Calculated properties

Crystal & Theory & Remark & Result \\
\hline
cubic Ti2C (111)/grossite CaAl4O7 (100) contact & r2SCAN+rVV10 with HSE06 band edges & this method failed a lab check: a barrier's change between two metals on one substrate & n-type Schottky barrier 1.12 eV; p-type Schottky barrier 4.76 eV \\
fcc Al (100)/cubic MnS (100) contact & r2SCAN+rVV10 with HSE06 band edges & this method failed a lab check: a barrier's change between two metals on one substrate & n-type Schottky barrier 1.50 eV; p-type Schottky barrier 1.32 eV \\
hexagonal PdTe (10-10)/tetragonal BaO2 (110) contact & r2SCAN+rVV10 with HSE06 band edges & this method failed a lab check: a barrier's change between two metals on one substrate & n-type Schottky barrier 2.63 eV; p-type Schottky barrier 1.23 eV \\
Ag (111)/Sr-terminated SrHfO3 (101) interface & r2SCAN+rVV10 with HSE06 band edges & - & n-type Schottky barrier 3.07 eV \\